Computed values

compound  symmetry  case  method  remark  result
Au3AgIn5  I-4m2  (100) surface, 4.6 Å film  DFT (PBEsol)  -  density of electronic states g(E) within roughly 0.2 eV on either side of the Fermi level 0.358 states/eV per atom
BaSrMgAs2  Cmc21, no. 36  -  DFT (PBEsol)  -  frequency of the lowest Γ-point optical mode (negative values denote imaginary frequencies) 62.67 cm⁻¹
La6GeTe5  C2/m  (010) surface, 20.2 Å film  hybrid DFT (HSE06)  -  calculated band gap 0.00 eV
(001) HfCoAl2 surface  Cmcm, no. 63  6.6 Å thick film  mBEEF  doubtful: it includes the strain energy of another functional's geometry  surface energy 2.25 J m⁻²
In6ReSe7  P1, no. 1  middle pair  rVV10  -  pair binding energy (negative = bound) -0.379 eV
Cs3TlGa2O6  C2/m, no. 12  -  DFT (PBEsol)  -  static dielectric constant 20.4
(100) Ca6AuZn5 surface  Cmmm, no. 65  7.7 Å thick film  hybrid DFT (HSE06)  -  density of electronic states g(E) within roughly 0.2 eV on either side of the Fermi level 0.641 states/eV per atom
LaAu2In2  I4/mmm  (100) surface, 6.5 Å film  DFT (r2SCAN)  -  surface energy 0.94 J m⁻²
L12 Fe3Ga  Pm-3m  Ti substituting for Ga, 25% Ti  DFT (PBEsol)  doubtful  lattice parameter along the a axis 3.604 Å; average nearest-neighbor distance at the 12-coordinate dopant site 2.570 Å; relative variation of the volume per atom 0.481 %
(010) WPt2 surface  Immm, no. 71  5.9 Å thick film  r²SCAN+SOC  -  E_vac − EF 5.05 eV
Au3In2Bi2  C2/m, no. 12  -  DFT (PBEsol)  -  lattice parameter along the a axis 13.96 Å; cell length b 4.243 Å; c lattice constant 5.734 Å; density 12.11 g/cm³; nearest-neighbor distance averaged over all atoms 2.813 Å; β (conventional cell) 90.30 degrees
(11-20) MgCu2In surface  P63/mmc, no. 194  10.9 Å thick film  hybrid DFT (HSE06)  doubtful  E_vac − EF 4.48 eV
In2Al2PAs3  P3m1, no. 156  -  DFT (PBEsol)  -  calculated band gap 0.51 eV
Mn4CoAl5  P4/mmm  (110) surface, 7.8 Å film  DFT (r2SCAN)  -  density of electronic states g(E) within roughly 0.2 eV on either side of the Fermi level 0.519 states/eV per atom; maximum spin magnetic moment on a single atom 3.825 μB
(11-20) MgLaNi2P2 surface  P-3m1, no. 164  5.9 Å thick film  DFT (PBEsol)  -  surface energy 1.43 J m⁻²
Y8Ge3PS4  R-3m, no. 166  neutral P self-interstitial, 32-atom supercell  r²SCAN+SOC  -  density of electronic states g(E) within roughly 0.4 eV on either side of the Fermi level 0.228 states/eV per atom